With r2SCAN, we obtain for an In atom (neighbours O at 2.07, 2.22, 2.25, 2.26 and 2.31 Å; H at 1.88 Å; nearest metal Ga at 2.97 Å; 1.88 Å from the defect) at an O vacancy holding one H (charge -1; as H on metal; the missing O was bonded to 2 In and 1 Ga; nearest metals Ga at 1.6 Å, In at 1.9 Å, In at 2.3 Å, In at 3.2 Å and Zn at 3.3 Å) in amorphous InGaZnO_x (In/Ga/Zn molar ratio 1/2/1) (remark: such values missed their lab check, which had only other elements; a learned potential made the glass; metals trap two of the electrons, and in HSE06 such forms are almost never as stable as charge +1) a ¹¹⁵In C_Q of -186 MHz and an EFG asymmetry parameter η of 0.67.

With optB88-vdW//rev-vdW-DF2, we obtain for Mo(CH3C(O)CHC(CH2)O)(acac) dissociation to Mo(acac) + CH3C(O)CHC(CH2)O (all species adsorbed on Mo(321)) (acac: acetylacetonate) (remark: this method puts whole depositions too far uphill) a ΔE of reaction with adsorbates at infinite separation of -0.55 eV.

Calculations on the complexation equilibrium [InF(H2O)5]²⁺ + F⁻ ⇌ [InF2(H2O)4]⁺ + H2O in water with ωB97M-V/SMD//B3LYP-D4 with 12 explicit outer waters (remark: this method missed its lab check; the method's mean absolute error on like measurements is 1.8 log units) yield a log10 of the complex formation constant at 25 °C of 4.2 and a standard reaction Gibbs energy at 25 °C of -24.2 kJ/mol.

With rev-vdW-DF2//r2SCAN+rVV10, we obtain for the reaction O(surface) + Cl2(g) → 2 Cl(surface) + 1/2 O2(g) on initially bare anatase TiO2(101), after replacing 0.9 O per nm² by 2 Cl each (1.16 nm² cell) (remark: not checked against measurements) a cumulative average reaction energy up to this coverage, starting from zero of -0.15 eV.

Calculations on Ti at the Si position in 4H-SiC (1×10²⁰ cm⁻³ neutral defects on silicon k sites in 4H, averaged over crystal directions) with HSE06 (partly with r2SCAN force constants) + T-matrix and Boltzmann transport (remark: the same calculation in r2SCAN missed its lab check; from a small supercell, whose images affect the defect strongly) yield a 200 K lattice thermal conductivity of 440 W/(m·K), a 400 K lattice thermal conductivity of 180 W/(m·K) and a 600 K lattice thermal conductivity of 119 W/(m·K).

Calculations on silicon at a Σ3 (112)[1-10] symmetrical tilt grain boundary in face-centered cubic copper (substitutional at Cu site, 6.39 solute atoms/nm²) with r2SCAN + Landauer transport (remark: this method missed its lab check on pure metals' clean boundaries; may not be converged) yield a ΔγGB (specific resistance change from the clean GB) of 0.314 fΩ m², an area-specific resistance of 0.419 fΩ m², a mean probability of electron backscattering at the interface of 32.1 % and a Landauer conductance per unit cross-sectional area of 0.7654 ×10¹⁵ S/m².

Calculations on gaseous CuF⁻ (doublet, anion of: copper monofluoride) with ωB97X-D3(BJ) yield a stockholder (Hirshfeld) charge on Cu of -0.44 e, a stockholder (Hirshfeld) charge on F of -0.56 e, a Cu Hirshfeld spin population of 0.95 and a F Hirshfeld spin population of 0.05.

With ωB97M-V/SMD//B3LYP-D4, we obtain for the aqueous reaction HBr + S(GeH3)(GeH2OH) → GeH2Br(OH) + SH(GeH3) (undissociated molecules at 1 mol/L in pure water, no explicit solvent) (remark: checked against only a few measurements) a ΔG_rxn at 25 °C of -38.9 kJ/mol and an electronic energy change of the reaction of -33.6 kJ/mol.

With HSE06 on r2SCAN geometries, we obtain for an O atom (bonded to 3 In; 3.99 Å from the defect) at an O vacancy holding two H (charge 0; as two H on metals; the missing O was bonded to 1 In and 3 Zn; nearest metals Zn at 1.9 Å, Zn at 2.1 Å, In at 2.1 Å, Zn at 2.8 Å and Zn at 3.3 Å) in amorphous InGaZnO_x (In/Ga/Zn molar ratio 3/1/1) (remark: such values missed their lab check; a learned potential made the glass) a ¹⁷O quadrupole coupling constant (C_Q) of 5.59 MHz.

With r2SCAN, we obtain for polar orthorhombic (Pca21) Hf0.75Zr0.25O2 with La on 12.5% of the cation sites and compensating vacancies on 3.12% of the O sites (stress-free, one quasi-random Hf21Zr7La4O62 cell) (remark: not checked against measurements) an a of 5.297 Å, a b-axis lattice parameter of 5.114 Å and a c-axis length of 5.167 Å.

With HSE06-D3(BJ)//r2SCAN+rVV10, we obtain for the reaction [C2H3O2]* + Hf(NMe2)4 → NMe2* + [C2H3O2]Hf(NMe2)3* (Hf(NMe2)4 = tetrakis(dimethylamido)hafnium) at a full inhibitor layer of acetic acid (bound by AcOH + OH* → C2H3O2* + H2O; 5.6 per nm²) on Cu2O(100) with bridging OH at an areal density of 5.6/nm², standing in for copper's native oxide (cell footprint 1.43 nm²) (remark: not checked against measurements; in the adsorbed product the ligand only bridges to the surface) a reaction energy to the adsorbed products, relative to the separated reactants of 0.19 eV.

Calculations on an O vacancy (charge +1; the missing O was bonded to 2 In and 1 Ga; nearest metals Ga at 1.7 Å, In at 2.0 Å, In at 2.3 Å, Ga at 3.4 Å and Ga at 3.4 Å) in amorphous In-Ga oxide (In:Ga = 1:2) with HSE06 (remark: not checked against measurements; a learned potential made the glass) yield an energy relative to the average of the two neighboring charge states (positive if this form is never stable) of 0.45 eV.

With DD-RSH-CAM, we obtain for P at the C position in B4C (#8) (Wyckoff 2a site, 6-fold coordinated by B, mean neighbour distance 1.74 Å) (remark: a charge may not be stable; this method missed its lab check) a (-/3-) charge transition level above the VBM of 3.99 eV and a (-/3-) charge transition level below the CBM of 0.02 eV.

Calculations on the gas-phase dissociation MoO2(NEtMe) → MoO2 + NEtMe with ωB97M-V//ωB97X-D3(BJ) (remark: not checked against measurements) yield a bond dissociation energy at 0 K of 3.82 eV.

Calculations on In at the Hf position in m-HfO2 (spin magnetic moments of 1 and 0 μB in charge states 0 and -1, respectively) with r2SCAN (remark: the same atoms are lower as another defect; depends on the cell's size; this method missed its lab check) yield a (0/-) charge transition level above the VBM of 0.09 eV and a (0/-) charge transition level below the CBM of 4.49 eV.

Calculations on one V atom on free-standing monolayer 1H-MoS2 with two neighbouring S vacancies in the upper face with HSE06+rVV10 on r2SCAN+rVV10 geometries (remark: not checked against measurements; from below, a trap on the path costs more to leave) yield a crossing barrier from the upper face to the lower face, with the landed adatom as initial state of 2.81 eV and an Ea for penetration of the sheet from below, from the landing site of 1.77 eV.